Computed values

1. carbon-doped 2H-MoSe2 (P63/mmc) at a doping level of 6.7×10²⁰ atoms/cm³ (2.08% Se-site substitution), periodically doped bulk layered solid, neutral dopants, cell held at the pristine r2SCAN+rVV10 size and shape, no spin-orbit interaction: LAK on r2SCAN+rVV10 geometries (remark: not checked against measurements; one dopant per cell can't show mixed charge states) number of mobile carriers per dopant in the bands of the host 0.00
2. ZnGaInO4 (P2/m), W-for-In substitution adjacent to a Ga antisite on the Zn site, ordered-cation cell, In site, coordination number 6 (O), d_avg = 2.19 Å, M = 1 μB (q = +3), M = 2 μB (q = +2): hybrid DFT (HSE06) (remark: the pair isn't bound at some charges) mass-weighted displacement ΔQ between charge states +3 and +2 2.00 amu^½ Å, ΔR_max between charge states +3 and +2 0.15 Å
3. In-Ga-Zn oxide (amorphous, 1:3:2 metal atomic ratio), Ga atom (neighbours O at 1.83, 1.83, 1.85 and 1.95 Å; nearest metal Ga at 2.95 Å; 2.27 Å from the defect) at interstitial H (charge +1; as a hydroxyl; nearest metals Ga at 2.3 Å, Zn at 2.4 Å, Zn at 2.5 Å, Zn at 2.7 Å and Ga at 2.9 Å): HSE06 on r2SCAN geometries (remark: such values missed their lab check; a learned potential made the glass; includes a lasting rearrangement of the glass) ⁷¹Ga quadrupolar coupling constant C_Q 27.0 MHz, electric field gradient asymmetry parameter 0.48
4. wurtzite AlN, O in an interstitial position, M_tot = 1 μ_B at q = -1, M_tot = 0 μ_B at q = -2, metastable state at q = -1: hybrid DFT (HSE06) (remark: one charge is never the lowest (negative U); such values missed their lab check) emission FWHM at 0 K for electron capture in charge state -1 0.73 eV, emission bandwidth at 0 K for hole capture by a center of charge -2 0.44 eV
5. Si(OEt)4 adsorbed on a free monolayer of WSe2, not dissociated, surface concentration 0.66E14 cm-2: rev-vdW-DF2//r2SCAN+rVV10 (remark: not checked against measurements) E_ads (negative for stable adsorption) -0.65 eV
6. the reaction SiH3CH3* → CH3* + SiH3* on Si-terminated NbSi2(10-12) precovered with 13.7 Si per nm², 1.53 nm² cell: optB88-vdW//rev-vdW-DF2 (remark: the same calculation in rev-vdW-DF2 missed its lab check on clean surfaces' barriers; the layer has a lower arrangement that the search missed; the clean surface was searched harder than the layer; it binds differently on the clean surface) change in transition-state energy from the clean surface, with both energies relative to the gas 0.67 eV
7. V_O near the orthorhombic Hf0.5Zr0.5O2(100)/amorphous Al2O3 interface, site bonded to 1 Hf and 2 Zr, 2.1 Å on the orthorhombic Hf0.5Zr0.5O2 side of interface 2: hybrid DFT (HSE06) (remark: one site in one model; this method missed its lab check; includes rebonding) vertical +2 → +1 transition level above the valence band maximum of orthorhombic Hf0.5Zr0.5O2 4.88 eV, lattice relaxation energy following the vertical +2 → +1 transition 1.32 eV, vertical +1 → +2 transition level above the valence band maximum of orthorhombic Hf0.5Zr0.5O2 2.10 eV, lattice relaxation energy following the vertical +1 → +2 transition 1.47 eV, mass-weighted displacement ΔQ between charge states +2 and +1 6.1 amu^½ Å
8. bare GaAs(110) following hydrogen adsorption, 13.3 × 10¹⁴ cm⁻² H added, lateral cell area of 1.35 nm²: r2SCAN+rVV10 (remark: a rebuilt layer, which a real surface needn't reach; this method missed its lab check on level shifts) shift of the vacuum level from the unmodified surface, relative to the potential deep in the slab -0.57 eV
9. bixbyite In2O3 (Ia-3), Mg-for-In substitution adjacent to a Hf-for-In substitution, charge +1, spin 1/2, on the In site with 6 O at a mean 2.18 Å and the In site with 6 O at a mean 2.19 Å, about C1 symmetry, nucleus: In with 6 O at 2.13 to 2.19 Å, 2.19 Å from the atom with the most spin: hybrid DFT (HSE06) (remark: the isotropic part lacks core polarization) ¹¹⁵In isotropic hyperfine constant -160 MHz, anisotropic ¹¹⁵In hyperfine interaction constant b (A∥ = a + 2b) -4.02 MHz
10. reaction HCOOH* → HCO* + OH* on Ir(211) precovered with 1.6 hfac per nm², 1.82 nm² cell, hfac: hexafluoroacetylacetonate: r2SCAN+rVV10//rev-vdW-DF2 (remark: not checked against measurements) reaction energy with each species adsorbed separately -0.62 eV
11. vacuum-separated Hf0.5Zr0.5O2 (001) slab containing 6 cation planes and constructed from the antipolar orthorhombic structure (space group Pbca), 10.0 × 5.2 × 5.1 Å indexing cell, Hf and Zr planes alternating, bare, 1 Hf replaced by Sr with 1 O vacancy per 53 Å², dopants in the central layers: r2SCAN on r2SCAN+rVV10 geometries (remark: not checked against measurements; the doped film is only metastable; includes a rearrangement of a face) E_sol (from rock-salt SrO, releasing m-HfO2) 0.925 eV per Sr, absolute change on doping in the vacuum-level difference between the two faces 0.26 eV
12. the gas-phase ion-pair formation e⁻ + TiCpF2 → TiCpF⁺ + F⁻ + e⁻: CCSD(T)//ωB97X-D3(BJ) (remark: not checked against measurements) 0 K thermochemical threshold energy 9.38 eV
13. monoclinic HfO2 (P2_1/c), O vacancy defect adjacent to a N-for-O substitution, first O site 3-coordinate by Hf, mean 2.08 Å, second O site 3-coordinate by Hf, mean 2.08 Å, spin-only moments 0 μB (charge +3) and 1 μB (charge +2), charge +2 in a higher-lying local minimum: hybrid DFT (HSE06) (remark: one charge is never the lowest (negative U); such barriers missed their lab check, and real ones can be far lower) activation barrier for capture of an electron at charge +3, Marcus model 0.12 eV
14. H3PO4-assisted hydrolysis of the Ge–Ge bond in the germanium cluster model GeH(GeH3)2-GeH3 in aqueous solution, adduct-free direct pathway, 1 M etchant, 3 added explicit waters: PBE0-D3(BJ)/SMD//B3LYP-D4 (remark: this method missed its lab check; no saddle was found, so a constrained structure stands in for it) ΔG‡ of the first step (concerted Ge–O formation and Ge–Ge cleavage) measured from the separated reactants at 25 °C 187.4 kJ mol⁻¹
15. In-Ga-Zn oxide (amorphous, 10:1:1 metal atomic ratio), H atom (neighbours Ga at 1.63 Å (which has 3 O), In at 2.33 Å (5 O); nearest O at 2.79 and 2.96 Å) at an O vacancy holding one H (charge +1; as H on metal; the missing O was bonded to 2 In and 1 Ga; nearest metals Ga at 2.0 Å, In at 2.3 Å, In at 2.7 Å, Zn at 3.7 Å and Ga at 3.8 Å): HSE06 on r2SCAN geometries (remark: such values missed their lab check, which had only other elements; a learned potential made the glass) C_Q(²H) 0.062 MHz, electric field gradient asymmetry parameter 0.18
16. In-Ga-Zn oxide (amorphous, 1:3:6 metal atomic ratio), O atom (bonded to 4 Zn; 3.29 Å from the defect) at an O vacancy (charge 0; the missing O was bonded to 1 Ga and 3 Zn; nearest metals Zn at 1.7 Å, Zn at 1.7 Å, Zn at 1.9 Å, Ga at 2.1 Å and Ga at 3.3 Å): DFT (r2SCAN) (remark: not checked against measurements; a learned potential made the glass; with the core hole its sign may differ) initial-state chemical shift of the O 1s binding energy from its mean in the defect-free film 0.03 eV, defect-induced initial-state shift in the O 1s binding energy of the same atom -0.11 eV